First-principles data

| compound | system | theory | remark | Arrhenius Ea of the reaction from the adsorbed state at 250 °C [eV] | log10(k/s⁻¹) from the adsorbed state at 250 °C | log10 of the reverse rate constant in s⁻¹ at 250 °C | log10 of the reaction probability per impingement at T = 250 °C |
|---|---|---|---|---|---|---|---|
| amorphous SiO2 with 4.1 OH/nm² | reaction O-H* + Hf(NMe2)4 → O-Hf(NMe2)3* + HNMe2 (Hf(NMe2)4 = tetrakis(dimethylamido)hafnium) at a full inhibitor layer of HCOOH (bound by HCOOH + OH* → CHO2* + H2O; 4.1 per nm²), less one molecule per cell,, 10 Pa gas pressure, 1.45 nm² cell | transition-state theory on optB88-vdW//r²SCAN+rVV10 | not checked against measurements; from a constrained structure, not a true saddle; one patch of a glass that a learned potential made; the slab has a lower form; with estimated vibrations | 0.02 | 12.9 | 3.0 | 0.0 |
| non-crystalline Si3N4 with 4.3 surface NH2 and 4.3 surface NH per square nanometer | reaction [C4H7O2]* + Mo(CO)6 → [C4H7O2]Mo(CO)5* + CO at a full inhibitor layer of butanoic acid (bound by nPrCOOH + NH2* → C4H7O2* + NH3; 4.3 per nm²), less one molecule per cell,, 10 Pa gas pressure, 1.16 nm² cell | transition-state theory on HSE06-D3(BJ)//r²SCAN+rVV10 | not checked against measurements; its edge-sharing tetrahedra may be unusually reactive; one patch of a glass that a learned potential made; the slab has a lower form; with estimated vibrations | 1.43 | -1.5 | 9.1 | -12.6 |